Computed values

Ta₄Ir₅Zn (P4/mmm), (101) surface, 11.4 Å film; r2SCAN; work function Φ: 4.3 eV